Simulation summary

HO3PRb2 [Pnma, orthorhombic] was studied in r2SCAN meta-GGA, where its number of electrons in occupied 2p states per O atom equals 5.1 and its barycentre of the filled part of the O 2p band referenced to the valence band edge Ev equals -2.02 eV. Within r2SCAN meta-GGA, F7SbZn [Imma, orthorhombic] is found to have a dNN(Sb–F) of 1.86 Å and a dNN(Zn–F) of 1.88 Å.